| compound | symmetry | functional | remark | E_f [eV per atom] |
|---|---|---|---|---|
| Sr₄RhAg | C2/c, no. 15 | r2SCAN+D3(BJ)-ATM | - | -0.20 |
| CsLuTe₂ | R3̄m, no. 166 | r2SCAN+SOC | doubtful: it includes the strain energy of another functional's geometry | -1.57 |
| Ba3Sr | Cmcm | r2SCAN meta-GGA | - | 0.00 |
| tetragonal scheelite BiVO₄ | I4₁/a, no. 88 | HSE06 hybrid DFT | - | -1.95 |
| In₄P₃As | P3m1, no. 156 | HSE06 hybrid DFT | - | -0.33 |
| Si₂CGe | Fmm2, no. 42 | PET-OMat-S (machine-learned potential) | - | 0.35 |
| FeCo5Al6 | Cmmm | r2SCAN+rVV10 | - | -0.49 |
| CoNiB₂ | C2/m, no. 12 | DFT (PBEsol) | - | -0.38 |